Q: What does vdW-DF2 give for monoclinic Mo3S4Te2 [Cm] (remark: doubtful)?
A: The electron effective mass m* is 0.98 m_0.

Q: What does BLYP+D3(BJ) give for triclinic CsLiCdO2 [P-1]?
A: The electron effective mass m* is 0.34 m_0.

Q: What does rVV10 give for an atomically thin sheet of monoclinic AsSe2 [C2/m] (2 layers thick)?
A: The electron effective mass m* is 0.25 m_0.

Q: What does PBEsol give for rhombohedral Bi2ScAlO6 [R3]?
A: The electron effective mass m* is 0.56 m_0.

Q: What does r²SCAN give for monoclinic Rb2CaZn2Se4 [C2/m]?
A: The electron effective mass m* is 0.24 m_0.

Task: estimate the TPSS result for tetragonal K2SBrCl5 [I4mm].
Answer: electron effective mass m* 0.56 m_0

Q: What does PBEsol+D3 give for Cd2Hg2ZnSe2S3 [Cm] (remark: doubtful: the gap is so narrow that the bands may be inverted)?
A: The electron effective mass m* is 0.04 m_0.

Q: What does HISS give for an atomically thin sheet of monoclinic CaSb2O4 [C2/m] (number of layers: 1) (remark: doubtful)?
A: The electron effective mass m* is 1.37 m_0.

Task: estimate the r²SCAN result for K3Ag3Sb2 [R-3m].
Answer: electron effective mass m* 0.29 m_0

Task: estimate the HSE06 result for trigonal Li2BaSrSb2 [P-3m1].
Answer: electron effective mass m* 0.37 m_0

Task: estimate the HSE06+D3 result for a sheet of TeS2 [C2] (1 layer).
Answer: electron effective mass m* 0.57 m_0

Q: What does LDA give for a sheet of rhombohedral Bi2Te3 [R-3m] (2 layers)?
A: The electron effective mass m* is 0.08 m_0.

Task: estimate the r²SCAN result for tetragonal RbMgSb [P4/nmm].
Answer: electron effective mass m* 0.29 m_0

Q: What does WC give for orthorhombic Al4PAsSb2 [Amm2]?
A: The electron effective mass m* is 0.17 m_0.

Q: What does r²SCAN+D3(BJ) give for a sheet of Hf2ZrTi2S10 [C2/m] (2 layers) (remark: doubtful)?
A: The electron effective mass m* is 0.62 m_0.

Task: estimate the r²SCAN result for cubic Nb4CoIr3Pb4 [P-43m].
Answer: electron effective mass m* 0.28 m_0

Task: estimate the r²SCAN+D3(BJ) result for Ba2BiSb3O8 [Cm].
Answer: electron effective mass m* 2.38 m_0

Q: What does r²SCAN+D3(BJ)-ATM give for Sr2ZrSnO6 [P21/c]?
A: The electron effective mass m* is 0.59 m_0.

Task: estimate the r²SCAN result for monoclinic TiVO4 [P21/m].
Answer: electron effective mass m* 1.56 m_0

Task: estimate the r²SCAN-L result for a sheet of WMoSe2Te2 [Cm] (3 layers).
Answer: electron effective mass m* 0.56 m_0

Q: What does r²SCAN give for monoclinic K2MgZrS4 [P2/m]?
A: The electron effective mass m* is 0.62 m_0.

Task: estimate the MS1 result for an atomically thin sheet of orthorhombic WMoTe4 [Cmm2] (number of layers: 1).
Answer: electron effective mass m* 0.37 m_0

Task: estimate the LDA result for BaCaScTaO6 [F-43m].
Answer: electron effective mass m* 0.52 m_0

Q: What does TASK give for monoclinic Ca3Y3As2PS3 [Cm] (remark: doubtful)?
A: The electron effective mass m* is 0.34 m_0.